* hexagonal Ag1 In1 Zr1 in P63/mmc, no. 194: PET-MAD-S 1.6 (machine-learned potential) V/N 20 Å^3/atom